Sr4Pd3Ge (Pmm2) | r2SCAN | incompressibility 38 GPa
NiMnO2(OH) (Cmc21) | r2SCAN+U | incompressibility 146 GPa
CaRh2P2 (I4/mmm) | r2SCAN | incompressibility 146 GPa
Tb2Ni5C3 (P4/mbm) | r2SCAN | incompressibility 171 GPa